crystal & symmetry & system & functional & result \\
\hline
Ca7ZnSc16Se32 & C2/m & - & HSEsol & crystal density 4.37 g cm⁻³; formation energy with respect to competing phases 30 meV per atom \\
SrPd6Cu6 & Immm & (010) surface & RPBE & ΔE$_{ads}$(CO) at the RPBE level -1.15 eV \\